Calculated properties

## F_O defect in a-In-Ga-Zn-O with a cation ratio of In:Ga:Zn = 2:2:1, O site with original O–In bond lengths of 2.10, 2.11, 2.16 and 2.65 Å, E_F at the CBM, referenced to ½F2 and ½O2
HSE06 results
remark: a learned potential made the glass; not checked against measurements; one site in one model
E^f (q = +1): -0.92 eV

## HfO2 (Pca21), Sr on Hf's site next to Ta on Hf's site, charge -2, spin 1/2, about C1 symmetry, nucleus: Hf with 7 O at 2.03 to 2.25 Å, 3.37 Å from the atom with the most spin
PBEsol on HSE06 geometries results
remark: hardly checked against measurements for such a metal; the electron may be partly the host's own; the isotropic part lacks core polarization
A_iso(¹⁷⁷Hf): 9.15 MHz
axial part (A∥ − A_iso)/2 of the ¹⁷⁷Hf hyperfine tensor: -0.42 MHz